Simulation summary

compound & symmetry & system & functional & calculated band gap [eV] \\
\hline
PdNi3B2 & Fmm2 & +2% uniaxial strain along [100], other dimensions held & DFT-LDA & 0.00 \\